Simulation summary

DFT-LDA gives WMoN₂ (space group Pmm2) a DOS within ~0.2 eV of E_F of 0.499 states/eV per atom, an average Fermi velocity of 5.736 10⁵ m/s, a G_VRH of 179.8 GPa, an isotropic Young's modulus in the Voigt–Reuss–Hill (VRH) scheme of 470.5 GPa, a Poisson's ratio (Hill) of 0.308 and a longitudinal acoustic velocity (polycrystalline average) of 7.065 km/s.
DFT-LDA gives Nb₆PbGe (space group P6̄m2) (at the lattice parameters of V₆PbGe) a DOS within ~0.2 eV of E_F of 0.980 states/eV per atom.
DFT-LDA predicts that palladium silicide (Pd₂Si) (space group Fm3̄m) ((001) in-plane biaxial strain of +1.5%) has a DOS within ~0.2 eV of E_F of 0.461 states/eV per atom and an average Fermi velocity of 6.753 10⁵ m/s.
RPBE gives MnZn (space group Pm-3m) (remark: not the ground state) a DOS within ~0.2 eV of E_F of 0.677 states/eV per atom, an average Fermi velocity of 3.546 10⁵ m/s, a spin polarization P close to the Fermi level of -19.03 %, an elastic tensor component C11 of 46.85 GPa, an elastic tensor component C12 of 58.87 GPa and an elastic tensor component C44 of 96.84 GPa.
r2SCAN meta-GGA predicts that L12 TiNi3 (space group Pm-3m) (remark: doubtful) has a DOS within ~0.2 eV of E_F of 0.188 states/eV per atom.
DFT (PBEsol) gives ZrTaSi₂ (space group P2₁/m) a DOS within ~0.2 eV of E_F of 0.458 states/eV per atom.
DFT (PBE) gives Pd₃Cu₃Sn₂ (space group R3̄m) a DOS within ~0.2 eV of E_F of 0.342 states/eV per atom.
DFT (PBE) gives Hf₂TiMoSi₄ (space group Pm) a DOS within ~0.2 eV of E_F of 0.542 states/eV per atom.
RPBE predicts that CoTiSn (space group P6₃/mmc) has a DOS within ~0.2 eV of E_F of 0.888 states/eV per atom.
DFT (PBEsol) gives Co₂FeAl (space group Cmmm) (remark: doubtful) a DOS within ~0.2 eV of E_F of 0.370 states/eV per atom and a spin polarization P close to the Fermi level of 14.81 %.
DFT (PBE) gives FeNiF₄ (space group Cmmm) a DOS within ~0.2 eV of E_F of 0.606 states/eV per atom, a spin polarization P close to the Fermi level of -100 % and a maximum local spin moment of 3.676 Bohr magnetons.
r2SCAN+rVV10 gives Sr₂ZrRuO₆ (space group I4/m) (-4.5% (001) biaxial strain, out-of-plane dimension fixed) (remark: doubtful: the average over energy may be far from the value at the Fermi level itself, and can even change the other way) a DOS within ~0.2 eV of E_F of 0.260 states/eV per atom.
revPBE gives B2 PdAl (space group Pm-3m) a DOS within ~0.2 eV of E_F of 0.315 states/eV per atom and an average Fermi velocity of 10.49 10⁵ m/s.
r2SCAN meta-GGA gives HgCuAs (space group P4/nmm) a DOS within ~0.2 eV of E_F of 0.323 states/eV per atom.
DFT (PBEsol) gives TiMoRu₂ (space group P4/mmm) a DOS within ~0.2 eV of E_F of 0.746 states/eV per atom and an average Fermi velocity of 4.396 10⁵ m/s.
r2SCAN meta-GGA gives L12 ScPt3 (space group Pm-3m) a DOS within ~0.2 eV of E_F of 0.679 states/eV per atom, an average Fermi velocity of 4.037 10⁵ m/s, a G_VRH of 100.9 GPa, an isotropic Young's modulus in the Voigt–Reuss–Hill (VRH) scheme of 262.6 GPa, an elastic tensor component C11 of 319.6 GPa and an elastic tensor component C12 of 169.9 GPa.
revTPSS gives ZrAl (space group P4/mmm) (+0.8% uniaxial strain along [001]) a DOS within ~0.2 eV of E_F of 0.741 states/eV per atom, an average Fermi velocity of 4.924 10⁵ m/s, an energy relative to the unstrained structure of 0.497 meV atom⁻¹ and a tension-positive uniaxial stress of 0.858 GPa.
r2SCAN meta-GGA gives diniobium carbide (Nb₂C) (space group P3̄m1) a DOS within ~0.2 eV of E_F of 0.336 states/eV per atom.
DFT (PBEsol) gives LaIn₃ (space group Pm3̄m) a DOS within ~0.2 eV of E_F of 0.525 states/eV per atom, a G_VRH of 33.03 GPa, an isotropic Young's modulus in the Voigt–Reuss–Hill (VRH) scheme of 83.47 GPa, an elastic tensor component C11 of 97.82 GPa, an elastic tensor component C12 of 39.39 GPa and an elastic tensor component C44 of 35.85 GPa.
r2SCAN meta-GGA predicts that IrRu₃ (space group Cmmm) (under an applied pressure of 4 GPa) has a DOS within ~0.2 eV of E_F of 0.936 states/eV per atom, an average Fermi velocity of 6.449 10⁵ m/s, a spin polarization P close to the Fermi level of -10.78 % and a maximum local spin moment of 0.930 Bohr magnetons.
r2SCAN meta-GGA predicts that HfWN₂ (space group P6̄m2) ((0001) in-plane biaxial strain of +4.5%) has a DOS within ~0.2 eV of E_F of 0.373 states/eV per atom, an average Fermi velocity of 3.531 10⁵ m/s, an energy relative to the unstrained structure of 73.58 meV atom⁻¹ and an average in-plane normal stress (+ tensile, − compressive) of 22.26 GPa.
DFT (PBEsol) predicts that TiWRu2 (space group P4/mmm) has a DOS within ~0.2 eV of E_F of 0.719 states/eV per atom and an average Fermi velocity of 4.434 10⁵ m/s.
r2SCAN meta-GGA gives WC-type VN (space group P-6m2) (remark: doubtful) a DOS within ~0.2 eV of E_F of 0.120 states/eV per atom.
optB88-vdW gives Zr₄TiN₅ (space group R3̄m) a DOS within ~0.2 eV of E_F of 0.366 states/eV per atom.